Computed values

crystal; symmetry; method; result
harmunite (Fe2CaO4); -; r²SCAN+U; "⟨V_Bader⟩(Ca) 10.8 Å^3; ⟨V_Bader⟩(Fe) 7.7 Å^3; ⟨V_Bader⟩(O) 12.1 Å^3"
Cd2BaGe2; I4/mmm, #139; r²SCAN; "⟨V_Bader⟩(Ba) 27.4 Å^3; ⟨V_Bader⟩(Cd) 22.9 Å^3; ⟨V_Bader⟩(Ge) 26.2 Å^3"
Na2Cu2(P2O7)F2; C2/c; r²SCAN+U; "⟨V_Bader⟩(Na) 8.4 Å^3; ⟨V_Bader⟩(Cu) 10.0 Å^3; ⟨V_Bader⟩(P) 2.8 Å^3; ⟨V_Bader⟩(O) 14.5 Å^3; ⟨V_Bader⟩(F) 15.1 Å^3"
LaMo3B4O12; R32, #155; r²SCAN+U; "⟨V_Bader⟩(La) 18.7 Å^3; ⟨V_Bader⟩(Mo) 12.7 Å^3; ⟨V_Bader⟩(B) 1.5 Å^3; ⟨V_Bader⟩(O) 13.6 Å^3"